Simulation summary

AlNiCo2 in P4/mmm, No. 123 by r2SCAN meta-GGA (remark: doubtful: the cell and its end members may not have kept one structure) -> energy of mixing from Ni3Al and Co3Al in the Pm-3m structure 4.381 meV/atom